First-principles data

Within PBEsol, Ti<sub>Bi</sub> (site 2 of 2) in a sheet of Bi<sub>2</sub>GeTe<sub>4</sub> (on 1 of 8 sublattice sites) (remark: doubtful) is found to have a total spin magnetic moment of the cell of 1 Bohr magnetons.
Vanadium incorporated on the Fe sublattice in Heusler Co<sub>2</sub>FeSi (on 1 of 8 sublattice sites) was studied in MACE-MPA-0 (machine-learned potential), where its ΔE<sub>sub</sub> equals -0.24 eV.
Neutral V<sub>As</sub> (site 5 of 5) in AlAs<sub>5</sub>Ga<sub>4</sub> [Cm] (30-atom cell, chemical potentials of the pure elements) was studied in LDA (remark: doubtful: it includes the strain energy of another functional's geometry), where its formation energy E<sub>f</sub> equals 3.89 eV.
Within PBE+D3, neutral Zn<sub>In</sub> in IGZO (InGaZnO<sub>4</sub>) [Imma] (28-atom cell, chemical potentials of the pure elements) (remark: doubtful: it includes the strain energy of another functional's geometry) is found to have a formation energy E<sub>f</sub> of 1.43 eV.